DFT results

According to r2SCAN+rVV10, K3Ac2NpTe6 (C2/m) has a field gradient Vzz (Ac) of 4.66 ×10²¹ V/m² and a field gradient's asymmetry (Ac) of 0.30.

At the r2SCAN+rVV10 level, C₂₀H₁₂N₄NiS₈ (#2) shows a field gradient Vzz (Ni) of -9.45 ×10²¹ V/m², a field gradient's asymmetry (Ni) of 0.52, a quadrupole coupling size (Ni) of 37.0 MHz and a highest NQR line (Ni) of 19.3 MHz.

According to r2SCAN+rVV10, C₉H₃Cl₂NO₂S (#15) has a field gradient Vzz (N) of -8.51 ×10²¹ V/m², a field gradient's asymmetry (N) of 0.10, a quadrupole coupling size (N) of 4.21 MHz, a highest NQR line (N) of 3.25 MHz, a field gradient Vzz (S) of 17.4 ×10²¹ V/m² and a field gradient's asymmetry (S) of 0.71.

According to r²SCAN, TiRhPdZn (I-4m2) has a field gradient Vzz (Ti) of -0.68 ×10²¹ V/m², a field gradient's asymmetry (Ti) of 0.00, a quadrupole coupling size (Ti) of 4.05 MHz, a highest NQR line (Ti) of 0.868 MHz, a field gradient Vzz (Rh) of 2.71 ×10²¹ V/m² and a field gradient's asymmetry (Rh) of 0.00.

At the r2SCAN+rVV10 level, AgLaSrSe₃ (#62) shows a field gradient Vzz (Ag) of -2.35 ×10²¹ V/m², a field gradient's asymmetry (Ag) of 0.86, a field gradient Vzz (Sr) of -2.07 ×10²¹ V/m², a field gradient's asymmetry (Sr) of 0.15, a quadrupole coupling size (Sr) of 15.3 MHz and a highest NQR line (Sr) of 2.54 MHz.

At the r²SCAN level, V₂PdO₆ (#15) shows a field gradient Vzz (V) of 2.63 ×10²¹ V/m², a field gradient's asymmetry (V) of 0.27, a quadrupole coupling size (V) of 3.31 MHz and a highest NQR line (V) of 0.704 MHz.

At the r²SCAN level, Sn₂ZnPt₂NiLa₃ (#38) shows a field gradient Vzz (Ni) of -2.90 ×10²¹ V/m², a field gradient's asymmetry (Ni) of 0.14, a quadrupole coupling size (Ni) of 11.3 MHz, a highest NQR line (Ni) of 5.69 MHz, a field gradient Vzz (Zn) of -1.89 ×10²¹ V/m² and a field gradient's asymmetry (Zn) of 0.34.

According to r²SCAN, NiPdZnAl (P4mm) has a field gradient Vzz (Ni) of -0.04 ×10²¹ V/m², a field gradient Vzz (Pd) of 1.44 ×10²¹ V/m², a field gradient's asymmetry (Pd) of 0.00, a quadrupole coupling size (Pd) of 23.0 MHz, a highest NQR line (Pd) of 6.89 MHz and a field gradient Vzz (Zn) of -0.62 ×10²¹ V/m².

At the r²SCAN level, Al₂MnZr₆ (#189) shows a field gradient Vzz (Mn) of 7.01 ×10²¹ V/m², a field gradient's asymmetry (Mn) of 0.04, a quadrupole coupling size (Mn) of 56.0 MHz, a highest NQR line (Mn) of 16.8 MHz, a field gradient Vzz (Al) of 3.23 ×10²¹ V/m² and a field gradient's asymmetry (Al) of 0.02.

According to r²SCAN, AgRh₂Y₂ (#127) has a field gradient Vzz (Y) of -6.97 ×10²¹ V/m², a field gradient's asymmetry (Y) of 0.65, a field gradient Vzz (Rh) of 9.25 ×10²¹ V/m², a field gradient's asymmetry (Rh) of 0.39, a field gradient Vzz (Ag) of 13.8 ×10²¹ V/m² and a field gradient's asymmetry (Ag) of 0.00.

At the r²SCAN level, PdNi₂Y₄ (#122) shows a field gradient Vzz (Pd) of -10.3 ×10²¹ V/m², a field gradient's asymmetry (Pd) of 0.00, a quadrupole coupling size (Pd) of 164 MHz and a highest NQR line (Pd) of 49.1 MHz.

At the r2SCAN+rVV10 level, ZrTeSe (#156) shows a field gradient Vzz (Zr) of -2.45 ×10²¹ V/m², a field gradient's asymmetry (Zr) of 0.00, a quadrupole coupling size (Zr) of 10.4 MHz, a highest NQR line (Zr) of 3.12 MHz, a field gradient Vzz (Te) of -7.23 ×10²¹ V/m² and a field gradient's asymmetry (Te) of 0.00.

According to r2SCAN+rVV10, Cr₂Tl₃SbSe₆ (#12) has a field gradient Vzz (Cr) of 0.44 ×10²¹ V/m², a field gradient's asymmetry (Cr) of 0.53, a quadrupole coupling size (Cr) of 1.59 MHz, a highest NQR line (Cr) of 0.831 MHz, a field gradient Vzz (Sb) of -1.67 ×10²¹ V/m² and a field gradient's asymmetry (Sb) of 0.42.

At the r²SCAN level, CuHf₂C (#63) shows a field gradient Vzz (Cu) of -3.40 ×10²¹ V/m², a field gradient's asymmetry (Cu) of 0.84, a quadrupole coupling size (Cu) of 18.1 MHz, a highest NQR line (Cu) of 10.1 MHz, a field gradient Vzz (C) of -0.19 ×10²¹ V/m² and a field gradient's asymmetry (C) of 0.32.

According to r2SCAN+rVV10, yellow-phase rubidium tin iodide has a field gradient Vzz (Rb) of 1.18 ×10²¹ V/m², a field gradient's asymmetry (Rb) of 0.35, a quadrupole coupling size (Rb) of 3.81 MHz, a highest NQR line (Rb) of 1.94 MHz, a field gradient Vzz (Sn) of -4.79 ×10²¹ V/m² and a field gradient's asymmetry (Sn) of 0.35.

At the r²SCAN level, CsPaN2 (R-3m) shows a field gradient Vzz (N) of 2.02 ×10²¹ V/m², a field gradient's asymmetry (N) of 0.00, a quadrupole coupling size (N) of 0.998 MHz and a highest NQR line (N) of 0.748 MHz.

According to r²SCAN, ordered Hf₀.₅Zr₀.₅NiCuIn (#115) has a field gradient Vzz (Hf) of 1.28 ×10²¹ V/m², a field gradient's asymmetry (Hf) of 0.00, a quadrupole coupling size (Hf) of 105 MHz, a highest NQR line (Hf) of 22.4 MHz, a field gradient Vzz (Zr) of -0.35 ×10²¹ V/m² and a field gradient's asymmetry (Zr) of 0.00.

According to r²SCAN, Hf₂SrF₁₁ (#72) has a field gradient Vzz (Sr) of 2.31 ×10²¹ V/m², a field gradient's asymmetry (Sr) of 0.20, a quadrupole coupling size (Sr) of 17.0 MHz, a highest NQR line (Sr) of 2.83 MHz, a field gradient Vzz (Hf) of 21.0 ×10²¹ V/m² and a field gradient's asymmetry (Hf) of 0.78.

At the r²SCAN level, Y2Ni2Pt (Immm) shows a field gradient Vzz (Y) of -4.90 ×10²¹ V/m², a field gradient's asymmetry (Y) of 0.49, a field gradient Vzz (Ni) of 5.07 ×10²¹ V/m², a field gradient's asymmetry (Ni) of 0.30, a quadrupole coupling size (Ni) of 19.8 MHz and a highest NQR line (Ni) of 10.1 MHz.

At the r2SCAN+rVV10 level, KLiTe2 (Pnma) shows a field gradient Vzz (K) of 0.93 ×10²¹ V/m², a field gradient's asymmetry (K) of 0.09, a quadrupole coupling size (K) of 1.36 MHz, a highest NQR line (K) of 0.679 MHz, a field gradient Vzz (Li) of 0.038 ×10²¹ V/m² and a field gradient's asymmetry (Li) of 0.47.

At the r2SCAN+rVV10 level, K2MnU2Se6 (C2/m) shows a field gradient Vzz (K) of -1.58 ×10²¹ V/m², a field gradient's asymmetry (K) of 0.04, a quadrupole coupling size (K) of 2.31 MHz, a highest NQR line (K) of 1.15 MHz, a field gradient Vzz (Mn) of -1.08 ×10²¹ V/m² and a field gradient's asymmetry (Mn) of 0.91.

At the r²SCAN level, scandium vanadate (#12) shows a field gradient Vzz (Sc) of -2.27 ×10²¹ V/m², a field gradient's asymmetry (Sc) of 0.84, a quadrupole coupling size (Sc) of 12.1 MHz, a highest NQR line (Sc) of 2.40 MHz, a field gradient Vzz (V) of -4.08 ×10²¹ V/m² and a field gradient's asymmetry (V) of 0.66.

According to r2SCAN+rVV10, PaSr₂Na₃S₆ (#12) has a field gradient Vzz (Sr) of 2.72 ×10²¹ V/m², a field gradient's asymmetry (Sr) of 0.20, a quadrupole coupling size (Sr) of 20.1 MHz, a highest NQR line (Sr) of 3.34 MHz, a field gradient Vzz (Pa) of -4.37 ×10²¹ V/m² and a field gradient's asymmetry (Pa) of 0.40.

At the r²SCAN level, Al₂ZnBa₂ (#71) shows a field gradient Vzz (Ba) of -2.88 ×10²¹ V/m², a field gradient's asymmetry (Ba) of 0.86, a quadrupole coupling size (Ba) of 16.5 MHz, a highest NQR line (Ba) of 9.18 MHz, a field gradient Vzz (Zn) of -7.84 ×10²¹ V/m² and a field gradient's asymmetry (Zn) of 0.79.